Calculated properties

Formula, Symmetry, System, Functional, net magnetic moment μ [μB per atom]
tetragonal FeAu2Ni, "P4/mmm, no. 123", fixed FePt2Ni cell, DFT (PBEsol), 0.93